Formula & Symmetry & System & Method & Result \\
\hline
CsCl-type MgY & - & uniaxial strain ∥ [110]: +2.4% & DFT (r2SCAN) & density of states N(E) averaged over approximately E_F ± 0.2 eV 1.123 states/eV per atom; ⟨v_F⟩ 3.350 10⁵ m/s; energy difference ΔE with respect to the unstrained lattice 3.310 meV/atom; longitudinal stress in uniaxial tension (+) or compression (−) 1.663 GPa \\
cubic InB₃N₄ & P-43m & - & GFN1-xTB (tight binding) & average volume per atom 8.2 Å³ per atom \\